Computed values

compound & symmetry & theory & volume [A^3/atom] \\
\hline
ZrHfTi2O8 & P-1 & GGA-PBE & 11.8 \\